{"formula": "P-4m2 AlInP2(100) [zincblende (110)] on R-3m RbTmS2(0001), fit 3", "xc": "r2SCAN+rVV10 with HSE06 band edges", "remark": "4f levels left out", "valence offset (film less substrate) [eV]": -1.30, "conduction offset (film less substrate) [eV]": -2.30}
{"formula": "rhombohedral NaErS₂ (0001)/rhombohedral RbErO₂ (0001) heterostructure, lattice match 2", "xc": "r2SCAN+rVV10 with HSE06 band edges", "remark": "4f levels left out", "valence offset (film less substrate) [eV]": 0.582, "conduction offset (film less substrate) [eV]": -1.37}
{"formula": "Fm-3m Rb2O(111) on R-3c Al2O3(0001)", "xc": "r2SCAN+rVV10 with HSE06 band edges", "valence offset (film less substrate) [eV]": -0.456, "conduction offset (film less substrate) [eV]": -5.91}
{"formula": "monoclinic Mg₃P₂O₈ (011)/antiperovskite Sr₃BiN (110) heterostructure", "xc": "r2SCAN+rVV10 with HSE06 band edges", "valence offset (film less substrate) [eV]": -6.06, "conduction offset (film less substrate) [eV]": 0.457}